Calculated properties

r²SCAN + Boltzmann transport with a constant relaxation time predicts that Bi2Pd2Ba (P21/m) (r2SCAN structure, axes b < a < c) (remark: this method missed its lab check on Hall coefficients for a constant mean free path; without dispersion, so weakly bound layers or chains may lie too far apart; so anisotropic that a polycrystal's value can lie far from the mean) has a direction-averaged initial slope dρ_H/dB of the ordinary Hall resistivity at 295 K (negative if electron-like) of 3.53 ×10⁻¹⁰ m³/C.